Computed values

Within r2SCAN, a Ga atom (bonded to 4 O; 3.22 Å from the defect) at interstitial H (charge +1; as a hydroxyl; nearest metals Zn at 2.5 Å, Zn at 2.5 Å, In at 2.6 Å, In at 2.8 Å and In at 3.1 Å) in glassy InGaZnO4 (remark: such values missed their lab check; a learned potential made the glass; includes a lasting rearrangement of the glass) is found to have a quadrupole interaction constant C_Q of the ⁷¹Ga nucleus of 13.3 MHz and an asymmetry parameter η of the electric field gradient tensor of 0.38.
Within HSE06 on r²SCAN geometries, a Ga atom (bonded to 5 O at 1.88 to 2.05 Å) (the lower in coupling of 2 such) in glassy Ga2O3 (pristine, quenched model 3) (remark: such values missed their lab check; a learned potential made the glass) is found to have a quadrupole interaction constant C_Q of the ⁷¹Ga nucleus of -14.0 MHz.
A Ga atom (bonded to 4 O; 3.10 Å from the defect) at interstitial H (charge -1; as a hydroxyl; nearest metals Ga at 2.4 Å, Zn at 2.5 Å, Zn at 2.5 Å, Zn at 2.6 Å and Zn at 3.0 Å) in amorphous Ga-Zn oxide (Ga:Zn = 1:2) was studied in r2SCAN (remark: such values missed their lab check; a learned potential made the glass; it may ionize in a larger cell; metals trap two of the electrons, and in HSE06 such forms are almost never as stable as charge +1), where its quadrupole interaction constant C_Q of the ⁷¹Ga nucleus equals 20.6 MHz and its asymmetry parameter η of the electric field gradient tensor equals 0.55.
A Ga atom (neighbours O at 1.81, 1.85, 1.86 and 1.86 Å; nearest metal Ga at 3.15 Å; 3.82 Å from the defect) at an O vacancy (charge +2; the missing O was bonded to 3 In and 1 Ga; nearest metals In at 2.4 Å, In at 2.4 Å, In at 2.7 Å, Ga at 3.0 Å and Ga at 3.5 Å) in amorphous In-Ga-O with In:Ga = 3:1 was studied in HSE06 on r²SCAN geometries (remark: such values missed their lab check; a learned potential made the glass; includes a lasting rearrangement of the glass), where its quadrupole interaction constant C_Q of the ⁷¹Ga nucleus equals -10.8 MHz and its asymmetry parameter η of the electric field gradient tensor equals 0.72.
Within HSE06 on r²SCAN geometries, a Ga atom (neighbours O at 1.85, 1.85 and 1.91 Å; H at 1.55 Å; nearest metal Ga at 2.73 Å; 1.55 Å from the defect) at interstitial H (charge -1; as H on metal; nearest metals Ga at 1.5 Å, Ga at 2.0 Å, Ga at 3.2 Å, Zn at 3.3 Å and Ga at 3.6 Å) in amorphous Ga-Zn oxide (Ga:Zn = 5:1) (remark: such values missed their lab check; a learned potential made the glass; usually not the lowest form at this charge; includes a lasting rearrangement of the glass; the sign means little, as η is near 1) is found to have a quadrupole interaction constant C_Q of the ⁷¹Ga nucleus of -25.7 MHz and an asymmetry parameter η of the electric field gradient tensor of 0.94.
A Ga atom (bonded to 4 O; 3.73 Å from the defect) at interstitial H (charge -1; as H on metal; nearest metals In at 1.8 Å, Ga at 2.7 Å, In at 2.9 Å, Ga at 3.3 Å and Ga at 3.7 Å) in amorphous phase of In-Ga-Zn-O with 2:2:1 cation stoichiometry was studied in LAK on r²SCAN geometries (remark: such values missed their lab check; a learned potential made the glass; usually not the lowest form at this charge; includes a lasting rearrangement of the glass), where its quadrupole interaction constant C_Q of the ⁷¹Ga nucleus equals 9.1 MHz.
Within r2SCAN, a Ga atom (bonded to 4 O at 1.82 to 1.90 Å) in amorphous phase of In-Ga-Zn-O with 2:1:2 cation stoichiometry (pristine, quenched model 3) (remark: such values missed their lab check; a learned potential made the glass) is found to have a quadrupole interaction constant C_Q of the ⁷¹Ga nucleus of -11.8 MHz and an asymmetry parameter η of the electric field gradient tensor of 0.68.
Within r2SCAN, a Ga atom (bonded to 4 O; 4.00 Å from the defect) at an O vacancy (charge 0; the missing O was bonded to 1 Ga and 3 Zn; nearest metals Zn at 1.5 Å, Ga at 1.7 Å, Zn at 1.8 Å, Zn at 2.5 Å and Ga at 3.3 Å) in amorphous Ga-Zn-O with Ga:Zn = 1:1 (remark: such values missed their lab check; a learned potential made the glass; the sign means little, as η is near 1) is found to have a quadrupole interaction constant C_Q of the ⁷¹Ga nucleus of -4.0 MHz and an asymmetry parameter η of the electric field gradient tensor of 0.93.
A Ga atom (bonded to 4 O at 1.79 to 1.89 Å) in amorphous phase of In-Ga-Zn-O with 1:3:6 cation stoichiometry (pristine, quenched model 3) was studied in LAK on r²SCAN geometries (remark: such values missed their lab check; a learned potential made the glass), where its quadrupole interaction constant C_Q of the ⁷¹Ga nucleus equals -15.7 MHz.
Within r2SCAN, a Ga atom (bonded to 4 O; 3.98 Å from the defect) at interstitial H (charge -1; as H on metal; nearest metals Ga at 1.6 Å, In at 1.9 Å, Ga at 2.7 Å, In at 2.9 Å and Ga at 3.0 Å) in amorphous In-Ga-O with In:Ga = 1:1 (remark: such values missed their lab check; a learned potential made the glass; usually not the lowest form at this charge) is found to have a quadrupole interaction constant C_Q of the ⁷¹Ga nucleus of 14.3 MHz and an asymmetry parameter η of the electric field gradient tensor of 0.81.
Within r2SCAN, a Ga atom (neighbours O at 1.82, 1.88 and 1.94 Å; H at 1.58 Å; nearest metal Zn at 2.88 Å; 1.58 Å from the defect) at interstitial H (charge -1; as H on metal; nearest metals Ga at 1.6 Å, Ga at 1.9 Å, Ga at 2.6 Å, Zn at 2.7 Å and Zn at 3.2 Å) in amorphous Ga-Zn-O with Ga:Zn = 2:1 (remark: such values missed their lab check; a learned potential made the glass; usually not the lowest form at this charge; the sign means little, as η is near 1) is found to have a quadrupole interaction constant C_Q of the ⁷¹Ga nucleus of 26.9 MHz and an asymmetry parameter η of the electric field gradient tensor of 0.92.
A Ga atom (bonded to 5 O at 1.82 to 2.10 Å) in amorphous In-Ga-Zn oxide (In:Ga:Zn = 1:2:1) (defect-free, quenched sample 1) was studied in r2SCAN (remark: such values missed their lab check; a learned potential made the glass), where its quadrupole interaction constant C_Q of the ⁷¹Ga nucleus equals -19.0 MHz and its asymmetry parameter η of the electric field gradient tensor equals 0.42.
Within LAK on r²SCAN geometries, a Ga atom (bonded to 5 O; 3.90 Å from the defect) at an O vacancy holding one H (charge -1; as H on metal; the missing O was bonded to 3 In; nearest metals Ga at 1.6 Å, In at 2.1 Å, In at 2.1 Å, In at 2.2 Å and In at 3.9 Å) in amorphous phase of In-Ga-Zn-O with 10:1:1 cation stoichiometry (remark: such values missed their lab check; a learned potential made the glass; it may ionize in a larger cell; metals trap two of the electrons, and in HSE06 such forms are almost never as stable as charge +1) is found to have a quadrupole interaction constant C_Q of the ⁷¹Ga nucleus of -23.0 MHz.
A Ga atom (bonded to 4 O at 1.81 to 1.87 Å) in amorphous phase of In-Ga-Zn-O with 1:3:2 cation stoichiometry (pristine, quenched model 2) was studied in LAK on r²SCAN geometries (remark: such values missed their lab check; a learned potential made the glass), where its quadrupole interaction constant C_Q of the ⁷¹Ga nucleus equals 14.3 MHz.
A Ga atom (bonded to 5 O; 3.85 Å from the defect) at an O vacancy holding one H (charge -1; as H on metal; the missing O was bonded to 1 In and 3 Ga; nearest metals Ga at 1.5 Å, Ga at 2.1 Å, Ga at 2.1 Å, In at 2.3 Å and In at 3.5 Å) in amorphous In-Ga-O with In:Ga = 1:5 was studied in LAK on r²SCAN geometries (remark: such values missed their lab check; a learned potential made the glass; metals trap two of the electrons, and in HSE06 such forms are almost never as stable as charge +1; the sign means little, as η is near 1), where its quadrupole interaction constant C_Q of the ⁷¹Ga nucleus equals -12.7 MHz.
A Ga atom (bonded to 4 O; 3.28 Å from the defect) at an O vacancy holding one H (charge +1; as H on metal; the missing O was bonded to 4 In; nearest metals In at 2.1 Å, In at 2.2 Å, In at 2.3 Å, Ga at 3.3 Å and In at 3.6 Å) in amorphous In-Ga-O with In:Ga = 1:2 was studied in LAK on r²SCAN geometries (remark: such values missed their lab check; a learned potential made the glass), where its quadrupole interaction constant C_Q of the ⁷¹Ga nucleus equals 4.4 MHz.
Within HSE06 on r²SCAN geometries, a Ga atom (with a share of the trapped electrons; neighbours O at 1.91, 1.98, 2.00 and 2.13 Å; nearest metal Ga at 2.67 Å; 1.66 Å from the defect) at an O vacancy (charge 0; the missing O was bonded to 1 In and 2 Ga; nearest metals Ga at 1.3 Å, Ga at 1.7 Å, In at 2.5 Å, Ga at 3.1 Å and Ga at 3.4 Å) in amorphous phase of In-Ga-Zn-O with 1:4:1 cation stoichiometry (remark: such values missed their lab check; a learned potential made the glass) is found to have a quadrupole interaction constant C_Q of the ⁷¹Ga nucleus of -9.4 MHz and an asymmetry parameter η of the electric field gradient tensor of 0.85.
A Ga atom (with a share of the trapped electrons; neighbours O at 1.96, 1.97 and 1.99 Å; nearest metal Zn at 2.54 Å; 1.52 Å from the defect) at an O vacancy (charge 0; the missing O was bonded to 1 In, 1 Ga and 1 Zn; nearest metals Ga at 1.5 Å, Zn at 1.7 Å, In at 2.4 Å, Zn at 3.2 Å and In at 3.7 Å) in amorphous phase of In-Ga-Zn-O with 5:1:6 cation stoichiometry was studied in LAK on r²SCAN geometries (remark: such values missed their lab check; a learned potential made the glass), where its quadrupole interaction constant C_Q of the ⁷¹Ga nucleus equals -23.1 MHz and its asymmetry parameter η of the electric field gradient tensor equals 0.85.
A Ga atom (bonded to 4 O; 2.35 Å from the defect) at interstitial H (charge -1; as a hydroxyl; nearest metals Ga at 2.3 Å, In at 2.4 Å, In at 2.6 Å, Zn at 2.7 Å and In at 2.7 Å) in amorphous phase of In-Ga-Zn-O with 4:1:1 cation stoichiometry was studied in HSE06 on r²SCAN geometries (remark: such values missed their lab check; a learned potential made the glass; metals trap two of the electrons, and in HSE06 such forms are almost never as stable as charge +1), where its quadrupole interaction constant C_Q of the ⁷¹Ga nucleus equals -22.5 MHz.
Within HSE06 on r²SCAN geometries, a Ga atom (bonded to 5 O; 2.35 Å from the defect) at interstitial H (charge -1; as a hydroxyl; nearest metals Ga at 2.3 Å, Ga at 2.4 Å, Ga at 2.5 Å, In at 2.5 Å and In at 2.8 Å) in amorphous phase of In-Ga-Zn-O with 2:3:1 cation stoichiometry (remark: such values missed their lab check; a learned potential made the glass; it may ionize in a larger cell; metals trap two of the electrons, and in HSE06 such forms are almost never as stable as charge +1; the sign means little, as η is near 1) is found to have a quadrupole interaction constant C_Q of the ⁷¹Ga nucleus of 9.2 MHz.
Within r²SCAN with semicore states, a Ga atom (bonded to 4 O at 1.81 to 1.88 Å) (the lower in coupling of 2 such) in amorphous In-Ga-O with In:Ga = 2:1 (pristine, quenched model 2) (remark: such values missed their lab check; a learned potential made the glass) is found to have a quadrupole interaction constant C_Q of the ⁷¹Ga nucleus of 14.7 MHz.
Within r²SCAN with semicore states, a Ga atom (bonded to 4 O at 1.82 to 1.87 Å) (the lower in coupling of 2 such) in amorphous phase of In-Ga-Zn-O with 1:1:2 cation stoichiometry (pristine, quenched model 6) (remark: such values missed their lab check; a learned potential made the glass) is found to have a quadrupole interaction constant C_Q of the ⁷¹Ga nucleus of -6.5 MHz.
A Ga atom (bonded to 4 O; 3.78 Å from the defect) at interstitial H (charge +1; as a hydroxyl; nearest metals In at 2.6 Å, In at 2.7 Å, In at 2.7 Å, Zn at 2.9 Å and Ga at 3.0 Å) in amorphous phase of In-Ga-Zn-O with 3:1:2 cation stoichiometry was studied in HSE06 on r²SCAN geometries (remark: such values missed their lab check; a learned potential made the glass; the structure isn't a minimum in HSE06), where its quadrupole interaction constant C_Q of the ⁷¹Ga nucleus equals 22.0 MHz.
Within LAK on r²SCAN geometries, a Ga atom (bonded to 4 O; 2.72 Å from the defect) at an O vacancy (charge +2; the missing O was bonded to 2 In, 1 Ga and 1 Zn; nearest metals Zn at 2.1 Å, In at 2.5 Å, In at 2.5 Å, Ga at 2.7 Å and In at 3.5 Å) in amorphous phase of In-Ga-Zn-O with 3:1:1 cation stoichiometry (remark: such values missed their lab check; a learned potential made the glass; includes a lasting rearrangement of the glass) is found to have a quadrupole interaction constant C_Q of the ⁷¹Ga nucleus of 22.2 MHz.
A Ga atom (bonded to 5 O at 1.85 to 2.23 Å) in amorphous In-Ga-Zn oxide (In:Ga:Zn = 4:2:3) (defect-free, quenched sample 6) was studied in HSE06 on r²SCAN geometries (remark: such values missed their lab check; a learned potential made the glass; the sign means little, as η is near 1), where its quadrupole interaction constant C_Q of the ⁷¹Ga nucleus equals 10.6 MHz.